Q: What does r2SCAN give for MgScHf3TiTa2N10 (space group Cm)?
A: The mass per unit volume is 9.47 g cm⁻³, the energy of cohesion is 6.84 eV atom⁻¹ and the density of states at the Fermi level is 0.067 per eV per atom.

Q: What does r2SCAN+rVV10 give for tetragonal Hg5 In2 Te8 (space group I-4m2, tetragonal)?
A: The mass per unit volume is 7.19 g cm⁻³, the energy relative to competing phases is -4 meV per atom and the energy of cohesion is 2.20 eV atom⁻¹.
As measured, Hg5 In2 Te8 (sphalerite type, F-43m) has a density of 7.4069 g/cm³ (calculated from X-ray lattice parameter).

Q: What does r2SCAN give for orthorhombic Ge1 Hf1 La1 N3 Sc3 (space group Cmcm, orthorhombic) (remark: the magnetic order is undecided)?
A: The maximum on-site magnetic moment is 0.08 μ_B, the μ_0M_s is 0.03 T and the unsigned degree of spin polarisation at E_F is 10 %.

Task: estimate the LDA result for La7Nb (space group Fm-3m).
Answer: bulk modulus 40 GPa

Q: What does BEEF-vdW give for tetragonal Ag1 Ca1 Pd6 (space group P4/mmm, tetragonal)?
A: The E_f is -0.27 eV atom⁻¹.

Q: What does r2SCAN give for monoclinic Al1 Mn4 Sb2 Sn2 (space group P2/m, monoclinic)?
A: The maximum on-site magnetic moment is 3.89 μ_B, the μ_0M_s is 0.00 T and the unsigned degree of spin polarisation at E_F is 0.00 %.

Q: What does HSEsol give for rhombohedral Mg13 Se7 Te7 Tl1 (space group R3, rhombohedral)?
A: The E_f is -1.10 eV atom⁻¹.

Task: estimate the LDA result for the (10-11) surface plane of hexagonal C1 Hf1 O2 Sc2 (space group P63/mmc, hexagonal).
Answer: surface energy 1.96 J/m2

Task: estimate the HSE06 result for hexagonal Cu3 Na1 O6 Zr2 (space group P63/mcm, hexagonal).
Answer: calculated direct band gap 3.60 eV and calculated fundamental gap including spin–orbit effects 3.57 eV

Q: What does r2SCAN give for Ni3GaSb (space group P-6m2)?
A: The V/N is 13.9 Å³/atom.

Q: What does r2SCAN give for orthorhombic Cs3 Cu1 Li2 S2 Se1 (space group Pmmn, orthorhombic)?
A: The high-frequency dielectric constant ε_∞ (r2SCAN) is 4.68.

Q: What does r2SCAN give for hexagonal Co1 Pt1 (space group P63/mmc, hexagonal)?
A: The shear modulus G is 88 GPa and the elastic modulus is 233 GPa.
Experiment gives Co1 Pt1 (phase not stated) a Young's modulus of 196.13 GPa (tempered after quenching, partly ordered).